Simulation summary

| compound | space group | functional | theoretical band gap [eV] |
|---|---|---|---|
| Sr₄MnTi₃O₁₂ | Im3̄m | DFT-HSE06 | 3.09 |